First-principles data

CaY2Ga6 in P6/mmm was studied in r2SCAN meta-GGA, where its E_form equals -0.70 eV atom⁻¹. Within r2SCAN meta-GGA, Ba12PtAu6 in R-3 is found to have a B_0 of 21 GPa. Within r2SCAN meta-GGA, a Sr8Zr7MoO24(1-10) slab in P-1 is found to have a surface energy of 1.34 J/m². Within r2SCAN meta-GGA, neutral V_Cu in K2Cu2ThS4 in C2/m (Cu-rich conditions) is found to have an energy of formation of 0.67 eV. Within r2SCAN meta-GGA, Rh2Ga5 in C2/c is found to have a magnetic moment of 0.00 μB per atom. YCrO4F in C2/m was studied in HSE06 hybrid DFT, where its calculated E_gap equals 3.78 eV. Al2SbAs in P-4m2 was studied in HSEsol, where its calculated E_gap equals 1.28 eV. PrLuSe3 in Pnma was studied in derived from a search for surface states (r2SCAN+rVV10) (remark: may differ on a face or cut of like energy; 4f levels left out), where its bulk bandgap retention at the surface with a semilocal functional equals 91 %. Within r2SCAN meta-GGA, neutral V_Ca in CaPdSi in P2_1/c (Ca-rich conditions) is found to have an energy of formation of 2.70 eV. Within r2SCAN meta-GGA, Th4SbTe3 in P4/mmm is found to have a B_0 of 86 GPa. Within RPBE, a Pt2SnTe3(0001) slab in P-3m1 (remark: relaxed again to a volume 9% larger than its try's) is found to have a ΔE_OOH* (RPBE) of 3.46 eV. CrSb7As24Te48 in Cm was studied in r2SCAN+rVV10 (remark: the magnetic order is undecided), where its maximum magnetic moment on an individual atom equals 3.12 Bohr magnetons, its saturation magnetization equals 0.01 T and its ferromagnetic stabilization energy relative to the lowest competing magnetic order equals 0.0 meV per magnetic atom. a Ta2NbPt3(102) slab in Pmma was studied in r2SCAN meta-GGA, where its surface energy equals 2.52 J/m². Within HSEsol, Mg7HgCd24Te32 in Fmm2 is found to have a calculated E_gap of 1.76 eV. Within r2SCAN meta-GGA, interstitial N in Nb2V2C3 in C2/m is found to have an interstitial nitrogen binding energy of 0.71 eV, a relaxation volume Ω_rel of an interstitial nitrogen atom of 2.6 Å^3 and a difference in total cell magnetic moment (with minus without one interstitial N atom) of 0.00 Bohr magnetons. The (112) surface of HfCoAs in Pnma (no spin) was studied in r2SCAN meta-GGA, where its workfunction equals 4.20 eV.